Calculated properties

With DFT-LDA, we obtain for monoclinic Ga₂SeSTe (Cc) a formation energy of -0.55 eV atom⁻¹.

Calculations on tetragonal AlIn₂NAs₂ (I-4m2) with DFT-LDA (remark: doubtful: it includes the strain energy of another functional's geometry) yield a formation energy of -0.17 eV atom⁻¹.